First-principles data

formula & symmetry & functional & result \\
\hline
C$_{11}$H$_{9}$Cl$_{2}$N$_{3}$O & P$\bar{1}$ & HSE06 hybrid DFT & computed E$_{gap}$ 3.81 eV \\
CoRh$_{2}$Pt & I$\bar{4}$m2 & r2SCAN meta-GGA & volume 13.6 A^3/atom \\
CaScGe$_{2}$ & Amm2 & r2SCAN meta-GGA & unscreened free-carrier plasma energy ħω_p 3.32 eV; minimum unscreened plasma energy over polarizations 1.71 eV; position of the lowest plasmon resonance 14.49 eV; solar absorptance at zero transmittance 54 %; VLT (10 nm film) 31 %; spectral extent of optical hyperbolicity 0.00 eV \\
Pd$_{4}$Cu$_{3}$Te & Fmmm & r2SCAN meta-GGA & EFG V$_{zz}$ (Pd) 5.60 ×10²¹ V/m²; electric field gradient asymmetry η at the palladium nucleus 0.45; magnitude of the Pd quadrupole coupling constant 89.4 MHz; highest Pd NQR frequency 25.9 MHz; EFG V$_{zz}$ (Te) 7.66 ×10²¹ V/m²; electric field gradient asymmetry η at the tellurium nucleus 0.11 \\
Cs$_{2}$PaBr$_{2}$Cl$_{4}$ & C2/m & HSE06 hybrid DFT & computed min. direct gap 3.34 eV \\
YNi4ZnSn2 & R-3m & r2SCAN meta-GGA & average Bader volume per Y atom 15.8 Å3; average Bader volume per Ni atom 15.1 Å3; average Bader volume per Zn atom 11.5 Å3; average Bader volume per Sn atom 19.6 Å3 \\
ZnFe5O8 & I-4m2 & HSE06 hybrid DFT & computed min. direct gap 2.27 eV \\
RbAc$_{2}$CuS$_{4}$ & Cmcm & r²SCAN+rVV10 & barycentre of the filled part of the Ac 5f band referenced to the valence band edge E$_{v}$ -2.73 eV; n(S 3p) per atom summed over filled states 4.8; barycentre of the filled part of the S 3p band referenced to the valence band edge E$_{v}$ -2.40 eV \\
Mg$_{2}$Ir$_{2}$Sn & C2/c & r2SCAN meta-GGA & average Bader volume per Mg atom 6.2 Å3; average Bader volume per Ir atom 29.9 Å3; average Bader volume per Sn atom 21.8 Å3 \\
Nb$_{3}$WMo & C2/m & r2SCAN meta-GGA & optical reflectivity R at 450 nm 58 %; optical reflectivity R at 550 nm 57 %; optical reflectivity R at 633 nm 60 %; optical reflectivity R at 650 nm 60 % \\
Fr$_{2}$NiPo$_{2}$ & Immm & r²SCAN+rVV10 shifted to the HSE06 gap & refractive index in the long-wavelength limit 2.73; high-frequency dielectric constant ε$_{∞}$ 7.45; real part of the complex refractive index at 589 nm 4.32; static electronic birefringence 0.786; optical anisotropy Δn (589 nm) 3.709; E$_{onset}$ (direct absorption, α = 1/μm) 1.65 eV \\
TlAcBi$_{2}$O$_{6}$ & R3 & r2SCAN meta-GGA & energy above the hull (EAH) 108 meV/atom; energy of cohesion 4.41 eV atom⁻¹; density ρ 9.37 g cm⁻³; DFT+SOC formation energy -1.587 eV atom⁻¹ \\